Simulation summary

Formula	Symmetry	Theory	Result
Rb3KNa2Br6	C2/m	r²SCAN+rVV10	electron density-of-states effective mass 0.37 m0; N_c at 300 K 5.6e+18 cm⁻³; energy separation to the next conduction band 1.31 eV; valence-band hole effective mass 3.9 m0; hole DOS effective mass 4.7 m0; hole effective density of states (Nv) at 300 K 2.5e+20 cm⁻³
monoclinic MnBaF5	C2/c	r²SCAN+U	electron density-of-states effective mass 17 m0; N_c at 300 K 1.8e+21 cm⁻³; energy offset of the next same-spin conduction band 1.72 eV; valence-band hole effective mass 3.3 m0; hole DOS effective mass 13 m0; hole effective density of states (Nv) at 300 K 1.1e+21 cm⁻³